Li2TaSbO6 (R3, rhombohedral), at 9 GPa
functional: DFT (PBEsol)
atomic volume: 9.9 Å³ per atom

ordered WSe0.25S1.75 (R3m, rhombohedral), +1% biaxial strain in the (0001) plane
functional: PBE+D3(BJ)
atomic volume: 18.0 Å³ per atom

Mo3VTe8 (P-6m2, hexagonal), +1.5% biaxial strain in the (0001) plane
functional: rev-vdW-DF2
atomic volume: 25.7 Å³ per atom

TiSiO4 (Cmmm, orthorhombic), -2.25% uniaxial strain along [100]
functional: RPBE
atomic volume: 9.5 Å³ per atom